zinc-blende GaAs, N dopant on an As site adjacent to a vacancy on the Ga sublattice, lowest-energy structure taken separately for each charge by HSE06 (remark: it may have changed its form) => charge transition level ε(-2/-3) relative to the VBM at -2% biaxial strain in the (001) plane, most favorable defect orientation 0.670 eV